Computed values

Compound	Symmetry	Case	Theory	Remark	Result
the gas-phase dissociative ionization e⁻ + LaH(NEtMe)2 → LaH(NEtMe)⁺ (rearranged) + NEtMe + 2 e⁻	-	-	r2SCAN-D4//ωB97X-D3(BJ)	not checked against measurements	0 K thermochemical threshold energy 8.27 eV
quartz (O$_2$Si)	P3$_2$21	complex of a S atom occupying an O lattice site and a Zr atom occupying a Si lattice site, charge -1, spin 1/2, about C1 symmetry, nucleus: Si with 4 O at 1.60 to 1.62 Å, 5.05 Å from the atom with the most spin	DD-PBE0 on HSE06 geometries	-	Voronoi atomic spin population ρ 0.002 electrons
Si$_{22}$C$_{22}$O$_{33}$H$_{66}$ model of organosilicate glass (SiCOH) with a methyl-to-silicon ratio of 1	-	reaction Si-CH3 + HBr → Si-Br + CH4 of one molecule with one Si-CH3 bond, single site chosen for a low-energy product: bond length 1.85 Å, Si under attack with 2 O and 2 C neighbors, departing C with 3 H and 1 Si neighbors and angles to the bond of 111°, 111° and 112°	rev-vdW-DF2 on r2SCAN+rVV10 geometries	not checked against measurements; the glass is a bond-switching model	relative energy ΔE of the reactant complex (free gas + empty glass = 0) -0.31 eV
bare Ta(110)	-	ordered monolayer of the amine C12H27N (R-NH2 → RNH2*, R = dodecyl), 4.35 molecules per nm², 1 per cell	optB88-vdW on rev-vdW-DF2 geometries	this kind of calculation missed its lab check; such changes were mostly too negative; noisy by about 0.05 eV	work function shift relative to the uncoated surface -2.83 eV
V_Si near the interface of SiO$_2$ on strain-relaxed Si$_{0.75}$Ge$_{0.25}$(001)	-	3.8 Å into Si$_{0.75}$Ge$_{0.25}$ from interface 1, local environment 1 Ge + 3 Si	HSE06	one site in one model; one charge is only metastable; includes a wider rearrangement of the stack; the defect moves or rebonds away from this site; not converged with the cell's size; this method missed its lab check; includes rebonding	E$_T$,vert(-1→0) − E$_V$(Si$_{0.75}$Ge$_{0.25}$) 0.75 eV; E(q = 0, geometry of q = -1) − E(q = 0, relaxed geometry) 0.50 eV; mass-weighted displacement ΔQ between charge states 0 and -1 18.6 amu^½ Å
reaction NiCp(NO)* → Ni(NO)* + (Cp)* on Al/Ni-terminated NiAl(110) precovered with 22.4 Ni per nm²	-	0.94 nm² surface supercell	harmonic transition-state theory on rev-vdW-DF2	this method missed its lab check on clean surfaces' barriers; the surface itself rearranges; the layer rearranges into a higher form than its reference, and a lower one may exist; an adsorbed state may be short-lived; only an estimate, as no saddle converged; may be too fast, as any rise to the separated fragments isn't counted	log10 k$_f$(200 °C) in s⁻¹ 8.5; log10 k$_f$(300 °C) in s⁻¹ 9.2; log10 k$_f$(400 °C) in s⁻¹ 9.8
CMo	P$\bar{6}$m2	Re interstitial	r2SCAN	not checked against measurements; it pushes an atom of Mo off its site	heat of solution of Re from bulk rhenium 9.21 eV
metal-ferroelectric-metal stack of (111)-oriented Pca2_1 Hf$_{0.5}$Zr$_{0.5}$O$_2$ and Pt(111) electrodes at zero bias	-	6 cation planes thick, ordered alloy, fcc Pt strained to fit the film, abrupt single-domain model, polarization counted from cubic fluorite, with 1/2 O removed and 1/2 N added for each outermost cation at its top interface, polarized toward the top interface	PBEsol on r2SCAN+rVV10 geometries	not checked against measurements; an electrode reconstructed; an electrode reconstructed in the reference capacitor	top-interface n-type SBH change from its stoichiometric value -0.20 eV
ordered Ga$_{0.875}$Al$_{0.125}$As	F$\bar{4}$3m	H interstitial, chemically ordered alloy	HSE06	-	shortest H–As separation, defect charge +1 1.53 angstrom; shortest H–Al separation, defect charge -1 1.71 angstrom
reaction of Si(OH)$_3$-OH with OH⁻ in water that cleaves its Si-O bond	-	microsolvated by 4 extra waters, 1 mol/L etchant, associative route	ωB97M-V/SMD//B3LYP-D4	this method missed its lab check; the change with temperature is unreliable	ΔG‡ at 80 °C (maximum rise in G from the reactants or any prior minimum) 49.8 kJ/mol; log10 of the Eyring rate constant per bond (s⁻¹) at 80 °C and 1 M etchant 5.5
monoclinic HfO2	P21/c	Mg on Hf's site next to S on O's site, charge +2, at a 3-fold site of O, C1 symmetry, local vibrational mode: the 2nd highest of 2, mainly a stretch of O-S	PBEsol at r2SCAN's lattice	its lab check passed, but had no case like this; may lie within the host's longitudinal optical band	ω$_{harm}$ 816 cm^-1
N2H4(ads) on Ir(211) precovered with cyclopentadienyl (Cp) groups at 1.6 per nm²	-	1.82 nm² cell	rev-vdW-DF2	-	nearest-neighbour N_ads–Ir_surf distance 2.16 angstrom; maximum N-H bond length within the adsorbate 1.04 angstrom; d(N–N) in the adsorbate 1.47 angstrom
Ge on Ta's site in amorphous Ta4N	-	mean over sites	RPBE on r2SCAN geometries	not checked against measurements; a learned potential made the glass	substitutional formation energy referenced to bulk Ge and bulk Ta 0.54 eV
hydroxylated β-Ga2O3(010), with 5.8 terminal OH and 5.8 bridging OH per nm²	-	C atom (in C4H10GaO3; bonded to 2 H, C and Ga; C-C 1.54 Å, C-Ga 1.97 Å) of the adsorbed product of the step O-GaEt2* + O3 → O-GaEt(CH2CH2-OOOH)* (earlier: GaEt3 binds at O-H and loses Et as C2H6), coverage 0.73 per nm²	r2SCAN on r2SCAN+rVV10 geometries	the product may have lower forms	net Bader charge of the carbon atom in the ground state -0.30 e; final-state Bader charge of C, including the core-hole charge -1.20 e; extra electrons in the adsorbate's Bader volumes with the core hole relative to the ground state (overestimate of charge transfer) 0.17
Hf	P63/mmc	interstitial F, most stable site, F next to 6 Hf, F taken from HF with release of H2	PBEsol on rescaled r2SCAN geometries	not checked against measurements	solution energy without ZPE correction -0.66 eV; solution energy including r2SCAN zero-point energy -0.73 eV
N-doped Pca2₁ ZrO$_2$ with N substituting on 3.12% of the anion sublattice and compensating O vacancies on 1.56% of O sites	-	(001) film, -2% biaxial, Zr$_{32}$O$_{61}$N$_2$ cell, uniform switching via Pbcm (O across cation planes)	PBEsol	the same calculation in r2SCAN+rVV10 missed its lab check; real films switch at far lower fields	intrinsic coercive field from max. dE/dP along the path, forward switching 17.7 MV/cm; intrinsic coercive field from the maximum slope of the switching path, backward 17.0 MV/cm